SevenNet-0 (machine-learned potential) run on BiNbLi2O6 [R-3], (0001) in-plane biaxial strain of +1.5% finished: strain-induced change in total energy = 2.872 meV per atom, average in-plane stress (σ_xx + σ_yy)/2 (tensile > 0) = 2.595 GPa
DFT (PBE) run on LiNaTe2 [P6_3/mmc], (0001) in-plane biaxial strain of -1.5% finished: strain-induced change in total energy = 2.408 meV per atom, average in-plane stress (σ_xx + σ_yy)/2 (tensile > 0) = -0.873 GPa